Relaxed structures from a DFT study of the aqueous equilibrium [RuO(OH)4] + C3H4O4 ⇌ [RuO2(C3H3O4)(OH)(H2O)] + H2O; ligand, in any protonation state: malonate

They can include metastable forms and fragments. Learned potentials proposed many of the starting structures.

A dissolved species (3 C, 6 H, 8 O and 1 Ru atoms, triplet), relaxed in B3LYP-D4 in a continuum of water:
18
pbc="F F F"
Ru -0.469 1.851 0.549
O 1.36 -4.189 -1.487
C 0.604 -3.351 -1.022
O -0.631 -3.669 -0.673
C 1.058 -1.914 -0.824
C 0.048 -0.926 -0.273
O -1.096 -1.255 0.054
O 0.523 0.279 -0.184
H 1.434 -1.538 -1.788
H 1.93 -1.927 -0.151
O 1.09 2.809 0.18
O -0.792 1.12 2.06
O -1.794 1.72 -0.527
O -1.192 3.744 1.188
H -1.086 -2.846 -0.32
H 1.79 2.244 -0.202
H -2.113 3.724 1.508
H -0.663 4.125 1.913

A dissolved species (3 C, 6 H, 8 O and 1 Ru atoms, triplet), relaxed in B3LYP-D4 in a continuum of water:
18
pbc="F F F"
Ru 0.383 -0.06 1.113
O 0.508 0.539 -0.803
C -0.494 0.824 -1.606
O -0.288 1.162 -2.764
C -1.896 0.775 -1.028
C -2.237 -0.456 -0.21
O -1.39 -0.867 0.707
O -3.295 -1.053 -0.372
H -1.98 1.643 -0.348
H -2.631 0.894 -1.831
O -0.234 1.376 1.779
O 0.592 -1.163 2.416
O 2.358 0.666 1.376
O 1.294 -1.79 -0.037
H 3.032 -0.032 1.283
H 2.594 1.354 0.725
H 1.95 -2.31 0.457
H 1.732 -1.503 -0.856

A dissolved species (3 C, 4 H, 7 O and 1 Ru atoms, triplet), relaxed in B3LYP-D4 in a continuum of water:
15
pbc="F F F"
Ru -0.604 1.149 -0.16
O -0.925 0.04 1.463
C -0.503 -1.188 1.667
O -0.841 -1.796 2.672
C 0.39 -1.83 0.619
C 1.466 -0.936 0.052
O 1.077 0.264 -0.414
O 2.629 -1.258 -0.048
H 0.845 -2.737 1.03
H -0.265 -2.116 -0.225
O -2.031 0.674 -0.945
O -0.832 2.575 0.748
O 0.025 2.326 -1.802
H 0.176 1.806 -2.614
H -0.606 3.029 -2.042

A dissolved species (3 C, 6 H, 8 O and 1 Ru atoms, triplet), relaxed in B3LYP-D4 in a continuum of water:
18
pbc="F F F"
Ru -2.512 -0.346 -0.662
O 2.71 -0.079 1.709
C 2.81 0.742 0.804
O 3.9 1.444 0.579
C 1.699 1.054 -0.167
C 0.407 0.307 0.051
O -0.544 0.537 -0.714
O 0.304 -0.551 1.015
H 2.046 0.848 -1.193
H 1.482 2.135 -0.139
O -1.598 -1.936 -1.066
O -2.959 0.808 -1.847
O -2.744 0.184 0.95
O -4.201 -1.284 -0.822
H 4.596 1.215 1.227
H -4.353 -1.815 -0.022
H -2.223 -2.671 -1.215
H 1.182 -0.59 1.513

A dissolved species (3 C, 6 H, 8 O and 1 Ru atoms, singlet), relaxed in B3LYP-D4 in a continuum of water:
18
pbc="F F F"
Ru 0.214 1.91 0.21
O 0.756 -2.33 -1.495
C 0.017 -2.847 -0.68
O -0.579 -4.023 -0.877
C -0.323 -2.264 0.673
C 0.253 -0.875 0.847
O -0.415 0.045 0.18
O 1.237 -0.635 1.53
H -1.418 -2.242 0.782
H 0.083 -2.932 1.446
O -1.229 2.33 -0.917
O -0.143 2.185 1.83
O 1.629 1.618 -0.65
O 0.83 4.004 0.176
H -0.321 -4.384 -1.747
H -1.745 1.522 -1.107
H 0.141 4.597 0.526
H 1.015 4.322 -0.727

A dissolved species (3 C, 6 H, 8 O and 1 Ru atoms, singlet), relaxed in B3LYP-D4 in a continuum of water:
18
pbc="F F F"
Ru 1.423 0.167 -1.966
O -1.262 -1.956 1.669
C -1.119 -1.052 2.468
O -1.379 -1.168 3.767
C -0.626 0.337 2.119
C -0.355 0.459 0.644
O 0.757 0.164 0.183
O -1.361 0.871 -0.072
H 0.3 0.528 2.681
H -1.383 1.07 2.434
O -0.304 0.791 -2.432
O 1.491 -1.501 -1.757
O 2.455 1.397 -1.461
O 1.844 0.214 -3.819
H -1.693 -2.072 3.964
H -1.127 0.908 -1.052
H -0.421 0.922 -3.392
H 2.759 -0.08 -3.977

A dissolved species (3 C, 8 H, 9 O and 1 Ru atoms, singlet), relaxed in B3LYP-D4 in a continuum of water:
21
pbc="F F F"
Ru -0.448 -1.435 0.704
O 2.188 2.206 -0.334
C 1.43 2.637 -1.182
O 1.371 3.924 -1.523
C 0.465 1.797 -1.988
C 0.423 0.362 -1.497
O -0.222 0.233 -0.372
O 0.958 -0.553 -2.123
H 0.787 1.821 -3.04
H -0.535 2.251 -1.928
O -0.693 -3.194 1.968
O 0.473 -2.595 -0.457
O -2.063 -1.678 0.228
O 0.764 -1.021 1.824
O -1.612 -0.009 2.177
H 2.025 4.433 -1.005
H -1.288 -3.847 1.559
H -1.106 -2.964 2.82
H 0.774 -2.046 -1.223
H -1.181 0.018 3.048
H -2.511 -0.339 2.344

A dissolved species (3 C, 4 H, 7 O and 1 Ru atoms, singlet), relaxed in B3LYP-D4 in a continuum of water:
15
pbc="F F F"
Ru -0.635 0.974 -0.64
O 1.106 0.269 -0.225
C 1.348 -0.941 0.305
O 2.486 -1.36 0.286
C 0.208 -1.67 0.974
C -1.074 -1.819 0.174
O -1.558 -0.764 -0.451
O -1.687 -2.874 0.146
H -0.054 -1.085 1.876
H 0.552 -2.658 1.294
O -0.911 0.974 -2.289
O 0.317 2.89 -0.947
O -1.415 1.654 0.672
H 0.031 3.571 -0.31
H 1.287 2.84 -0.863

A dissolved species with 12 outer waters (3 C, 30 H, 20 O and 1 Ru atoms, triplet), relaxed in B3LYP-D4 in a continuum of water:
54
pbc="F F F"
Ru -1.85 -0.584 0.362
O 1.027 -3.704 -4.634
C 0.051 -3.521 -3.92
O -1.172 -3.661 -4.397
C 0.195 -3.169 -2.453
C -0.981 -2.453 -1.818
O -2.133 -2.602 -2.242
O -0.642 -1.715 -0.812
H 1.121 -2.605 -2.302
H 0.314 -4.126 -1.911
O -0.267 0.219 0.903
O -2.532 -1.949 1.139
O -2.82 0.003 -0.919
O -2.78 0.704 1.691
H -1.823 -3.376 -3.689
H 0.452 0.304 0.178
H -2.427 0.491 2.623
H -2.473 1.633 1.437
O 1.461 0.747 -0.914
H 2.11 0.028 -1.126
H 1.967 1.508 -0.531
O 3.408 -2.395 -3.862
H 4.148 -3.017 -3.93
H 2.615 -2.913 -4.124
O 0.532 1.426 3.206
H 1.393 1.075 3.479
H 0.299 0.943 2.374
O 2.566 2.967 0.237
H 1.842 3.348 0.787
H 2.781 3.655 -0.411
O 3.206 -1.295 -1.34
H 3.266 -1.709 -2.237
H 2.912 -2.009 -0.753
O -0.768 2.35 -1.703
H -0.377 3.136 -2.112
H -0.012 1.745 -1.552
O -1.92 3.012 0.736
H -1.56 2.759 -0.15
H -1.132 3.369 1.212
O 0.473 3.783 1.888
H 0.557 3.017 2.511
H 0.565 4.582 2.428
O -3.995 4.83 0.554
H -3.635 5.633 0.15
H -3.229 4.209 0.599
O 1.169 -2.645 1.243
H 1.827 -1.943 1.363
H 0.647 -2.356 0.47
O -0.487 -2.403 3.516
H 0.096 -2.628 4.256
H 0.085 -2.468 2.714
O -1.75 0.027 3.991
H -1.36 -0.866 3.819
H -0.962 0.612 3.978

A dissolved species with 12 outer waters (3 C, 30 H, 20 O and 1 Ru atoms, triplet), relaxed in B3LYP-D4 in a continuum of water:
54
pbc="F F F"
Ru -1.137 1.275 -0.777
O 2.729 -3.806 -2.402
C 1.712 -3.357 -1.888
O 1.119 -3.996 -0.9
C 1.084 -2.072 -2.387
C 0.073 -1.395 -1.481
O -0.488 -2.028 -0.571
O -0.122 -0.162 -1.777
H 0.566 -2.315 -3.332
H 1.88 -1.365 -2.648
O 0.249 2.39 -1.236
O -1.18 0.418 0.702
O -2.559 1.049 -1.721
O -1.969 2.954 0.113
H 0.35 -3.434 -0.578
H 1.133 1.939 -1.526
H -2.69 2.665 0.756
H -1.271 3.428 0.681
O 2.903 0.32 -4.303
H 3.469 0.887 -4.848
H 3.373 -0.55 -4.263
O 1.125 -0.496 2.037
H 0.396 -0.418 1.394
H 1.08 0.371 2.504
O -1.292 -1.528 3.474
H -0.397 -1.35 3.127
H -1.808 -1.795 2.679
O 0.529 1.983 3.206
H 0.998 2.241 4.014
H -0.386 1.712 3.501
O -4.438 -0.143 0.3
H -4.007 0.162 -0.519
H -3.867 -0.889 0.604
O 2.557 1.431 -1.806
H 2.753 0.723 -1.144
H 2.667 1.012 -2.695
O -3.718 1.97 1.811
H -4.497 2.49 2.063
H -4.062 1.18 1.309
O -1.949 1.147 3.863
H -1.809 0.178 3.737
H -2.581 1.416 3.161
O 3.122 -0.447 0.12
H 2.434 -0.486 0.829
H 3.19 -1.354 -0.214
O -0.139 4.079 1.588
H -0.483 4.784 2.157
H 0.154 3.361 2.208
O 4.14 -2.148 -4.174
H 3.658 -2.745 -3.558
H 5.035 -2.084 -3.808
O -2.69 -2.129 1.118
H -1.945 -2.03 0.483
H -2.993 -3.044 1.018

A dissolved species with 12 outer waters (3 C, 30 H, 20 O and 1 Ru atoms, singlet), relaxed in B3LYP-D4 in a continuum of water:
54
pbc="F F F"
Ru 1.352 -0.129 0.069
O -1.565 -3.795 -0.502
C -0.88 -4.366 0.349
O -0.471 -5.603 0.241
C -0.433 -3.688 1.628
C 0.614 -2.603 1.391
O 0.214 -1.684 0.553
O 1.7 -2.603 1.957
H -1.314 -3.195 2.067
H -0.032 -4.424 2.331
O -0.077 0.46 -1.003
O 1.319 0.541 1.61
O 2.47 -1.047 -0.792
O 2.47 1.578 -0.504
H -0.77 -6.068 -0.625
H -0.853 -0.162 -0.951
H 1.916 2.413 -0.373
H 2.737 1.559 -1.48
O -2.272 -1.14 -0.801
H -2.964 -1.147 -1.478
H -2.014 -2.08 -0.654
O 0.388 1.326 -3.564
H 0.175 1.051 -2.64
H -0.055 2.181 -3.679
O -2.578 0.279 1.576
H -1.798 0.868 1.576
H -2.499 -0.243 0.746
O -2.435 -4.746 -2.963
H -3.403 -4.793 -2.968
H -2.2 -4.34 -2.098
O -1.187 -6.899 -1.879
H -0.414 -7.164 -2.402
H -1.668 -6.232 -2.432
O 2.177 4.847 2.082
H 2.109 5.812 2.146
H 1.554 4.495 2.768
O -1.021 2.706 1.624
H -0.424 3.039 0.918
H -1.922 3.01 1.394
O -3.843 2.744 1.16
H -3.599 1.793 1.237
H -4.13 2.854 0.241
O 1.001 3.686 -0.036
H 1.457 4.217 0.674
H 0.839 4.294 -0.774
O 3.044 1.505 -3.051
H 3.43 2.332 -3.378
H 2.106 1.5 -3.377
O 0.374 3.659 3.765
H -0.233 3.324 3.057
H -0.16 4.272 4.291
O 4.652 1.685 1.287
H 5.2 2.44 1.027
H 3.916 1.68 0.639

A dissolved species with 12 outer waters (3 C, 30 H, 20 O and 1 Ru atoms, singlet), relaxed in B3LYP-D4 in a continuum of water:
54
pbc="F F F"
Ru 2.142 1.036 1.212
O 1.776 -2.955 -2.234
C 1.451 -3.034 -1.052
O 0.209 -3.102 -0.636
C 2.465 -3.075 0.068
C 2.632 -1.768 0.827
O 1.931 -0.765 0.364
O 3.392 -1.688 1.786
H 2.179 -3.843 0.802
H 3.45 -3.341 -0.341
O 0.995 1.747 -0.08
O 1.311 0.609 2.621
O 3.757 1.181 0.768
O 2.262 2.977 2.039
H -0.474 -3.054 -1.395
H 0.448 1.044 -0.516
H 1.329 3.369 2.057
H 2.762 3.587 1.413
O -1.208 0.378 -0.835
H -1.428 -0.331 -0.177
H -1.598 1.188 -0.438
O -3.081 0.666 2.432
H -2.794 -0.152 1.952
H -4.047 0.608 2.483
O 0.188 -4.191 -4.19
H 0.296 -3.763 -5.053
H 0.819 -3.73 -3.594
O -3.224 -3.523 -0.227
H -2.716 -3.513 -1.069
H -3.048 -4.394 0.161
O 3.368 4.694 0.368
H 3.711 4.268 -0.433
H 2.534 5.14 0.087
O -0.108 4.118 1.916
H 0.125 4.755 1.206
H -0.804 3.543 1.518
O 0.867 5.791 -0.137
H 0.491 5.585 -1.008
H 0.775 6.752 -0.046
O -2.197 -0.536 -3.169
H -1.835 -0.113 -2.346
H -1.632 -0.218 -3.889
O -2.104 2.546 0.732
H -2.523 1.925 1.385
H -2.825 3.112 0.418
O -1.992 -1.415 1.064
H -2.427 -2.211 0.676
H -1.268 -1.735 1.654
O -1.637 -3.091 -2.463
H -1.839 -2.172 -2.783
H -1.17 -3.543 -3.205
O 0.058 -2.029 2.791
H 0.522 -1.171 2.823
H -0.267 -2.165 3.694

A dissolved species (4 H, 5 O and 1 Ru atoms, triplet), relaxed in B3LYP-D4 in a continuum of water:
10
pbc="F F F"
Ru -0.127 0.05 0.016
O 0.497 1.286 1.601
O -1.41 -0.552 1.026
O 1.4 -0.781 -0.01
O -0.87 -1.118 -1.567
O -0.351 1.471 -0.965
H 0.858 0.781 2.353
H 1.2 1.907 1.336
H -0.813 -2.075 -1.39
H -0.384 -0.97 -2.399

A dissolved species (4 H, 5 O and 1 Ru atoms, triplet), relaxed in B3LYP-D4 in a continuum of water:
10
pbc="F F F"
Ru -0.045 -0.03 -0.029
O 1.311 0.482 -0.991
O -1.397 -0.832 -0.778
O -1.033 1.809 -0.302
O -0.04 0.268 1.685
O 0.881 -1.901 0.222
H -1.254 1.983 -1.235
H -0.5 2.57 -0.007
H 0.34 -2.514 0.753
H 1.738 -1.835 0.682

A dissolved species (4 H, 5 O and 1 Ru atoms, triplet), relaxed in B3LYP-D4 in a continuum of water:
10
pbc="F F F"
Ru -0.106 0.148 0.441
O -1.492 -0.715 1.472
O -0.531 1.698 1.03
O 1.229 -0.561 1.246
O 1.281 1.101 -0.958
O -0.803 -0.582 -1.142
H 1.11 0.826 -1.877
H 2.211 0.867 -0.783
H -1.601 -1.116 -0.971
H -1.299 -1.666 1.543

A dissolved species (6 H, 6 O and 1 Ru atoms, singlet), relaxed in B3LYP-D4 in a continuum of water:
13
pbc="F F F"
Ru -0.406 -0.116 0.285
O -0.75 -0.753 -1.26
O 0.707 0.593 1.366
O -1.931 0.978 0.571
O -1.212 -1.419 1.403
O 0.48 1.55 -1.058
O 1.347 -1.601 0.075
H -1.824 1.815 0.084
H -2.071 -1.075 1.708
H 0.635 1.228 -1.963
H 1.349 1.841 -0.731
H 1.494 -1.839 -0.856
H 2.181 -1.201 0.376

A dissolved species (6 H, 6 O and 1 Ru atoms, singlet), relaxed in B3LYP-D4 in a continuum of water:
13
pbc="F F F"
Ru -0.49 0.024 0.304
O -0.896 -0.741 -1.166
O 0.693 0.753 1.295
O -1.94 1.233 0.508
O -1.398 -1.074 1.56
O 0.419 1.523 -1.197
O 1.15 -1.598 0.228
H -1.788 2.01 -0.058
H -0.877 -1.883 1.706
H 0.547 1.111 -2.069
H 1.302 1.816 -0.914
H 2.017 -1.235 0.477
H 1.26 -1.941 -0.676

A dissolved species with 12 outer waters (28 H, 17 O and 1 Ru atoms, singlet), relaxed in B3LYP-D4 in a continuum of water:
46
pbc="F F F"
Ru 0.706 1.458 -1.362
O 1.679 2.589 -2.032
O 0.611 -0.076 -2.478
O -1.081 1.741 -1.946
O 1.739 0.305 -0.275
O 0.018 2.076 0.291
H -0.1 0.032 -3.158
H -1.556 2.432 -1.4
H 2.117 -0.459 -0.803
H 0.639 1.911 1.053
O 2.937 -1.804 -1.438
H 3.597 -2.159 -0.788
H 2.269 -2.501 -1.527
O -2.211 0.601 1.209
H -2.495 0.163 0.367
H -1.424 1.122 0.93
O -2.49 3.723 -0.789
H -3.058 3.427 -0.033
H -3.109 4.052 -1.458
O 4.759 -2.651 0.4
H 4.243 -2.769 1.24
H 5.143 -3.521 0.213
O -1.185 -1.577 2.51
H -1.453 -2.349 1.988
H -1.605 -0.802 2.057
O -1.348 0.501 -4.392
H -1.566 1.136 -3.68
H -2.091 -0.122 -4.404
O -3.876 2.764 1.376
H -4.787 2.498 1.178
H -3.358 1.921 1.392
O 3.255 -2.809 2.672
H 2.776 -3.649 2.735
H 2.554 -2.123 2.513
O -2.685 -0.541 -1.237
H -1.99 -1.234 -1.159
H -2.206 0.212 -1.638
O 1.458 1.857 2.606
H 0.876 2.18 3.31
H 1.452 0.874 2.693
O 1.424 -0.858 2.208
H 0.49 -1.17 2.314
H 1.483 -0.523 1.284
O -0.446 -2.225 -0.988
H -0.161 -2.109 -0.068
H 0.053 -1.542 -1.486

A dissolved species with 12 outer waters (28 H, 17 O and 1 Ru atoms, singlet), relaxed in B3LYP-D4 in a continuum of water:
46
pbc="F F F"
Ru 1.426 -1.328 0.43
O 2.72 -1.231 1.428
O 2.008 -1.472 -1.364
O 0.915 0.423 -0.113
O 0.924 -3.137 0.207
O -0.177 -1.25 1.431
H 2.169 -0.594 -1.816
H 0.307 0.881 0.531
H 1.369 -3.536 -0.578
H -0.499 -2.162 1.683
O -3.883 -2.673 1.471
H -3.577 -1.739 1.352
H -4.114 -2.98 0.582
O 1.502 4.081 1.148
H 1.977 4.268 1.972
H 2.109 3.504 0.626
O 0.485 1.634 -4.104
H -0.152 1.214 -3.469
H 0.322 1.198 -4.955
O -1.397 -3.515 2.311
H -2.315 -3.324 1.992
H -1.121 -4.307 1.825
O -0.511 2.215 1.289
H 0.158 2.937 1.362
H -0.9 2.062 2.18
O -2.574 1.911 -0.433
H -3.166 2.669 -0.55
H -1.837 2.218 0.155
O -2.012 1.472 3.495
H -2.382 0.813 2.861
H -1.56 0.944 4.17
O 2.736 0.697 -2.803
H 1.97 1.056 -3.313
H 2.93 1.375 -2.125
O -1.012 0.425 -2.189
H -0.288 0.322 -1.536
H -1.659 0.991 -1.713
O 2.928 2.246 -0.382
H 2.259 1.535 -0.226
H 3.726 1.948 0.081
O -2.739 -0.201 1.392
H -1.804 -0.49 1.286
H -2.867 0.49 0.704
O 2.199 -4.063 -2.155
H 3.08 -4.437 -2.003
H 2.327 -3.089 -2.136

A dissolved species with 12 outer waters (28 H, 17 O and 1 Ru atoms, triplet), relaxed in B3LYP-D4 in a continuum of water:
46
pbc="F F F"
Ru 0.262 1.288 0.343
O -1.438 1.051 1.284
O -0.196 2.866 -0.15
O 1.248 1.266 1.747
O 1.988 1.471 -0.871
O -0.07 -0.251 -0.655
H 1.676 1.519 -1.831
H 2.603 0.686 -0.807
H -0.931 -0.739 -0.486
H -1.467 0.165 1.721
O 0.987 1.623 -3.294
H 0.004 1.666 -3.163
H 1.141 0.798 -3.78
O -1.561 -1.504 2.314
H -2.005 -1.751 3.139
H -0.704 -2.02 2.281
O 0.703 -2.894 2.039
H 1.484 -2.291 1.979
H 0.639 -3.326 1.155
O -1.709 1.893 -2.953
H -2.23 1.528 -2.193
H -2.224 1.672 -3.743
O -3.209 0.933 -0.837
H -2.652 1.094 -0.038
H -3.168 -0.039 -0.91
O 3.531 -0.713 -0.724
H 4.414 -0.7 -1.124
H 2.967 -1.293 -1.293
O 2.837 -1.13 1.94
H 2.344 -0.294 2.043
H 3.182 -1.071 1.022
O -2.277 -1.717 -0.288
H -2.19 -1.787 0.695
H -2.117 -2.609 -0.632
O 0.539 -4.097 -0.47
H -0.381 -4.255 -0.731
H 0.862 -3.399 -1.088
O 1.505 -1.995 -1.977
H 1.39 -1.963 -2.939
H 0.917 -1.29 -1.607
O -0.005 4.767 2.125
H 0.127 4.328 1.267
H -0.647 4.172 2.576
O -1.777 2.915 3.222
H -1.69 2.224 2.514
H -2.701 3.205 3.176

A dissolved species with 12 outer waters (28 H, 17 O and 1 Ru atoms, triplet), relaxed in B3LYP-D4 in a continuum of water:
46
pbc="F F F"
Ru 0.114 1.487 0.911
O -1.307 0.837 2.061
O 0.289 2.925 1.832
O 1.222 0.231 1.326
O 1.493 2.275 -0.514
O -0.976 1.409 -0.576
H 1.434 1.783 -1.383
H 2.45 2.208 -0.212
H -1.891 0.972 -0.475
H -1.428 -0.137 1.94
O -1.631 -1.875 1.738
H -1.65 -2.06 0.763
H -0.908 -2.411 2.097
O 0.53 -1.653 -2.139
H 1.212 -1.806 -1.447
H 0.703 -0.729 -2.431
O -1.817 -2.162 -0.942
H -2.142 -2.998 -1.307
H -0.961 -1.964 -1.417
O 2.455 -1.756 -0.127
H 2.58 -2.55 0.416
H 2.012 -1.1 0.457
O 4.611 -0.333 -0.978
H 3.897 -0.939 -0.651
H 5.45 -0.783 -0.796
O -4.981 0.214 1.422
H -4.753 -0.595 1.938
H -4.556 0.956 1.915
O 1.341 0.934 -2.816
H 0.875 1.42 -3.513
H 2.265 0.783 -3.155
O 4.002 2.03 0.27
H 4.316 1.197 -0.163
H 4.574 2.731 -0.079
O 3.887 0.39 -3.523
H 4.241 0.128 -2.638
H 4.398 1.173 -3.779
O -3.256 0.188 -0.702
H -3.878 0.158 0.07
H -2.887 -0.719 -0.8
O -3.515 2.253 2.584
H -2.666 1.762 2.418
H -3.573 2.342 3.547
O -4.183 -2.108 2.728
H -3.239 -2.087 2.439
H -4.154 -2.02 3.692

A dissolved species (3 C, 4 H and 4 O atoms, singlet), relaxed in B3LYP-D4 in a continuum of water:
11
pbc="F F F"
O -2.662 0.35 -0.026
C -1.555 -0.128 -0.198
O -1.411 -1.317 -0.764
C -0.305 0.631 0.217
C 1.018 -0.078 0.086
O 2.023 0.617 0.587
O 1.163 -1.177 -0.436
H -0.434 0.971 1.256
H -0.258 1.551 -0.391
H -0.442 -1.552 -0.802
H 2.863 0.131 0.471

A dissolved species (3 C, 4 H and 4 O atoms, singlet), relaxed in B3LYP-D4 in a continuum of water:
11
pbc="F F F"
O -1.619 -0.823 0.221
C -0.999 0.142 0.624
O -1.433 0.936 1.601
C 0.34 0.598 0.086
C 0.838 -0.304 -1.018
O 0.687 -0.08 -2.203
O 1.46 -1.387 -0.553
H 1.057 0.626 0.92
H 0.226 1.621 -0.302
H -2.301 0.623 1.922
H 1.745 -1.952 -1.298

A dissolved species (3 C, 6 H, 8 O and 1 Ru atoms, triplet), relaxed in B3LYP-D4 in a continuum of water:
18
pbc="F F F"
Ru 1.042 -1.014 -1.145
O -0.172 -0.051 0.15
C -0.623 1.163 0.088
O -0.367 1.975 -0.807
C -1.558 1.548 1.223
C -1.624 0.513 2.321
O -0.6 0.602 3.171
O -2.506 -0.316 2.431
H -2.56 1.678 0.789
H -1.223 2.516 1.622
O 2.381 -1.887 -2.536
O 1.205 0.475 -2.225
O 2.142 -1.402 0.113
O -0.14 -2.223 -1.418
H -0.67 -0.098 3.849
H 2.033 -1.88 -3.446
H 2.599 -2.817 -2.337
H 0.641 1.22 -1.844

A dissolved species (3 C, 6 H, 8 O and 1 Ru atoms, triplet), relaxed in B3LYP-D4 in a continuum of water:
18
pbc="F F F"
Ru -1.076 0.324 -0.35
O 0.447 -0.978 -0.188
C 1.287 -1.084 0.818
O 2.186 -1.914 0.796
C 1.062 -0.187 2.021
C 0.811 1.279 1.722
O -0.061 1.599 0.792
O 1.385 2.163 2.346
H 0.156 -0.569 2.526
H 1.906 -0.277 2.712
O -1.93 1.637 -1.06
O 0.381 0.841 -2.011
O -2.058 -0.282 0.897
O -1.972 -1.029 -1.716
H 0.945 0.09 -2.265
H -0.03 1.165 -2.83
H -1.748 -0.827 -2.644
H -1.691 -1.951 -1.567

A dissolved species (3 C, 4 H, 7 O and 1 Ru atoms, triplet), relaxed in B3LYP-D4 in a continuum of water:
15
pbc="F F F"
Ru -0.384 -0.171 1.246
O 0.86 -0.803 -0.07
C 0.887 -0.536 -1.387
O 1.653 -1.151 -2.097
C -0.012 0.572 -1.88
C -1.463 0.474 -1.443
O -1.721 0.151 -0.195
O -2.378 0.707 -2.22
H 0.042 0.63 -2.972
H 0.385 1.514 -1.458
O -0.396 1.427 1.817
O -1.5 -1.148 2.087
O 1.124 -0.76 2.608
H 1.988 -0.345 2.426
H 0.916 -0.56 3.54

A dissolved species (3 C, 6 H, 8 O and 1 Ru atoms, triplet), relaxed in B3LYP-D4 in a continuum of water:
18
pbc="F F F"
Ru 1.616 -0.669 -1.232
O -2.608 2.347 2.336
C -2.044 1.62 1.377
O -2.226 1.806 0.191
C -1.154 0.535 1.952
C -0.507 -0.264 0.858
O 0.547 0.168 0.333
O -1.087 -1.356 0.507
H -1.761 -0.119 2.593
H -0.377 1.01 2.57
O 0.484 -2.021 -1.329
O 2.712 -1.581 -2.788
O 1.368 0.763 -2.172
O 3.034 -0.743 -0.239
H -3.177 3.036 1.941
H -0.552 -1.791 -0.272
H 2.202 -1.641 -3.616
H 3.53 -1.098 -3.011

A dissolved species (3 C, 6 H, 8 O and 1 Ru atoms, singlet), relaxed in B3LYP-D4 in a continuum of water:
18
pbc="F F F"
Ru 1.607 0.812 0.926
O -2.455 -1.333 -3.238
C -1.873 -0.656 -2.245
O -1.674 0.535 -2.369
C -1.507 -1.46 -1.013
C -0.868 -0.583 0.047
O -1.522 -0.128 0.986
O 0.4 -0.37 -0.162
H -2.422 -1.92 -0.61
H -0.821 -2.266 -1.313
O 2.484 -0.521 1.454
O 0.333 1.355 2.188
O 2.942 2.095 2.004
O 1.733 1.893 -0.355
H -2.567 -2.279 -3.033
H -0.516 0.899 1.95
H 3.883 1.924 1.815
H 2.843 2.004 2.97

A dissolved species (3 C, 6 H, 8 O and 1 Ru atoms, singlet), relaxed in B3LYP-D4 in a continuum of water:
18
pbc="F F F"
Ru 0.571 -0.366 -2.326
O -0.649 0.056 -0.484
C -0.451 -0.341 0.674
O 0.495 -1.167 1.014
C -1.316 0.142 1.805
C -0.769 1.424 2.399
O -1.505 1.841 3.426
O 0.216 2.009 1.994
H -1.376 -0.617 2.598
H -2.333 0.34 1.435
O 1.576 -1.599 -1.297
O -0.867 -1.01 -2.918
O 1.686 -0.819 -3.797
O 1.081 1.226 -2.132
H 1.045 -1.448 0.217
H 2.301 -2.016 -1.799
H 1.43 -0.325 -4.596
H -1.134 2.67 3.786

A dissolved species (3 C, 4 H, 7 O and 1 Ru atoms, singlet), relaxed in B3LYP-D4 in a continuum of water:
15
pbc="F F F"
Ru -0.207 1.276 0.021
O 1.216 0.524 1.169
C 1.523 -0.755 1.259
O 2.482 -1.104 1.929
C 0.627 -1.771 0.572
C 0.221 -1.47 -0.851
O -0.324 -0.272 -1.116
O 0.295 -2.281 -1.75
H 1.103 -2.756 0.608
H -0.307 -1.815 1.163
O -1.677 2.135 -1.29
O 0.855 2.417 -0.59
O -1.337 1.295 1.249
H -2.468 1.573 -1.381
H -2.001 3.006 -0.993

A dissolved species (3 C, 8 H, 9 O and 1 Ru atoms, singlet), relaxed in B3LYP-D4 in a continuum of water:
21
pbc="F F F"
Ru 1.99 0.305 0.56
O -2.763 -1.032 -2.392
C -2.978 0.22 -2.022
O -3.986 0.811 -2.372
C -1.942 0.904 -1.144
C -0.694 0.127 -0.777
O 0.137 0.812 -0.059
O -0.517 -1.045 -1.135
H -1.64 1.841 -1.638
H -2.441 1.211 -0.211
O 2.839 1.057 -0.615
O 1.686 1.635 1.889
O 1.881 -1.505 -0.002
O 0.453 -0.758 2.142
O 3.252 -0.352 1.779
H 0.825 2.061 1.716
H 0.692 -1.695 2.236
H 1.042 -1.612 -0.508
H 3.464 -1.277 1.544
H 0.586 -0.372 3.024
H -1.887 -1.336 -2.015

A dissolved species with 12 outer waters (3 C, 30 H, 20 O and 1 Ru atoms, singlet), relaxed in B3LYP-D4 in a continuum of water:
54
pbc="F F F"
Ru 0.556 -0.942 -2.163
O -0.513 -0.946 -0.196
C -0.138 -1.465 0.869
O 0.921 -2.208 0.983
C -0.911 -1.23 2.136
C -0.543 0.102 2.767
O -1.223 0.339 3.861
O 0.303 0.849 2.291
H -0.715 -2.029 2.865
H -1.988 -1.219 1.912
O 1.746 -2.221 -1.431
O -0.87 -1.621 -2.746
O 1.521 -1.009 -3.815
O 0.974 0.63 -1.732
H 1.391 -2.31 0.085
H 2.551 -2.393 -1.995
H 1.102 -0.388 -4.471
H -1.028 1.247 4.338
O -1.551 -0.974 -6.742
H -1.905 -0.635 -7.579
H -1.08 -1.815 -6.979
O -3.98 0.146 4.576
H -4.189 -0.668 5.059
H -3.061 0.024 4.263
O 3.815 -2.385 -3.168
H 3.261 -1.743 -3.66
H 4.589 -1.881 -2.871
O -3.539 2.404 6.112
H -3.778 1.57 5.638
H -3.625 2.194 7.055
O 1.109 2.326 6.894
H 1.347 1.411 7.111
H 1.794 2.624 6.242
O -0.203 -3.291 -7.237
H 0.344 -3.405 -6.417
H 0.44 -3.188 -7.955
O 0.183 0.637 -5.477
H 0.683 1.163 -6.119
H -0.443 0.073 -6.009
O 1.163 -3.551 -4.894
H 1.307 -2.655 -4.509
H 2.052 -3.928 -4.977
O 0.691 3.486 3.162
H -0.001 3.443 3.854
H 0.63 2.589 2.769
O -0.982 2.497 5.165
H -1.869 2.544 5.607
H -0.295 2.404 5.875
O 2.778 3.305 4.946
H 2.094 3.375 4.232
H 3.434 2.677 4.608
O -1.403 2.025 -3.649
H -2.104 2.448 -4.165
H -0.844 1.568 -4.319
